DFT results

Hg4SSeTe2 [I-4], +0.8% biaxial strain in the (100) plane by N12 -> energy relative to the unstrained cell 0.445 meV/atom, mean in-plane stress, positive in tension 0.309 GPa
CaMgPd2Si2 [P-3m1, trigonal], uniaxially strained by +1% along [11-20], zero transverse strain by PET-OMAD-S (machine-learned potential) -> energy relative to the unstrained cell 1.124 meV/atom, uniaxial stress, positive in tension 2.006 GPa
ZrTi2NiSi4 [Pm, monoclinic], -3.6% equibiaxial strain in (001) by PET-OMat-S (machine-learned potential) -> energy relative to the unstrained cell 24.91 meV/atom, mean in-plane stress, positive in tension -7.310 GPa
CdHg2ZnTe4 [I-4, tetragonal], -0.8% equibiaxial strain in (001) by SOGGA -> energy relative to the unstrained cell 0.654 meV/atom, mean in-plane stress, positive in tension -0.365 GPa
In2Al4As5Bi [P3m1, trigonal], -2.25% equibiaxial strain in (0001) by PBEsol -> energy relative to the unstrained cell 10.99 meV/atom, mean in-plane stress, positive in tension -2.997 GPa
orthorhombic MoB, uniaxially strained by +1.6% along [010], zero transverse strain by r2SCAN -> energy relative to the unstrained cell 4.335 meV/atom, uniaxial stress, positive in tension 8.080 GPa
Ta4Mo3 [C2/m, monoclinic], +1% equibiaxial strain in (001) by EAM (force field) -> energy relative to the unstrained cell 3.313 meV/atom, mean in-plane stress, positive in tension 3.121 GPa
Ga8TeSe4S3 [P3m1, trigonal], (0001) plane strained biaxially by -2.4%, remaining dimensions unchanged by PET-OMAD-S+D3(BJ) (machine-learned potential) -> energy relative to the unstrained cell 11.02 meV/atom, mean in-plane stress, positive in tension -3.453 GPa
CdSnAsSb [Cc], +1% uniaxial strain along [001] by PBEsol -> energy relative to the unstrained cell 0.517 meV/atom, uniaxial stress, positive in tension 0.575 GPa
wurtzite-stannite Cu2CdSiS4, +1.5% equibiaxial strain in (010) by r2SCAN -> energy relative to the unstrained cell 3.481 meV/atom, mean in-plane stress, positive in tension 2.007 GPa
Ta2WGe2 [P4/mbm, tetragonal], -3% equibiaxial strain in (001) by PET-OMAD-S (machine-learned potential) -> energy relative to the unstrained cell 26.43 meV/atom, mean in-plane stress, positive in tension -8.973 GPa
BaCu2O2 [I41/amd], +3% uniaxial strain along [001] by optB88-vdW -> energy relative to the unstrained cell 4.895 meV/atom, uniaxial stress, positive in tension 3.054 GPa
InTe2 [P-3m1, trigonal], +1% equibiaxial strain in (10-10) by MACE-MPA-0 (machine-learned potential) (remark: doubtful: this method may have relaxed the cell to another structure than the given one) -> energy relative to the unstrained cell -2.724 meV/atom, mean in-plane stress, positive in tension -0.137 GPa
SnPt2O6 [C2/m, monoclinic], sheared by +1.5% between the [001] and [010] axes by rev-vdW-DF2 -> energy relative to the unstrained cell 0.491 meV/atom, shear stress 0.858 GPa
Ni2CoCuIn2 [P3m1], -3% biaxial strain in the (0001) plane by SevenNet-l3i5 (machine-learned potential) -> energy relative to the unstrained cell 20.49 meV/atom, mean in-plane stress, positive in tension -7.832 GPa
TlInCl6 [C2, monoclinic], -3.6% equibiaxial strain in (001) by rev-vdW-DF2 -> energy relative to the unstrained cell 12.67 meV/atom, mean in-plane stress, positive in tension -1.970 GPa